DFT results

Crystal & Symmetry & System & Method & Remark & Result \\
\hline
monoclinic Pt₂Hf₃Se₁₀ & C2/m, no. 12 & I(Se) center (site 5 of 5), 5% I substitution & HSE06+D3(BJ) & doubtful: the cells may differ in a second way, such as a distortion that only some of them made, so their differences needn't come from the stated change & computed widest DOS gap near the Fermi level EF 0.402 eV \\
YbIr2 & Fd-3m & - & DFT-r2SCAN & doubtful: two programs disagree under PBEsol & DOS near EF (about ±0.4 eV) 0.804 states/eV per atom \\
orthorhombic In₃Fe₁₃ & Amm2, no. 38 & - & PET-OMat-S (machine-learned potential) & - & Debye temperature from elastic constants 331.7 K \\
Ga7AlN6P2 & Pm & neutral P vacancy (next to 4 Ga), 32-atom cell, from the pure elements & DFT-r2SCAN & - & defect formation enthalpy ΔHf 1.49 eV \\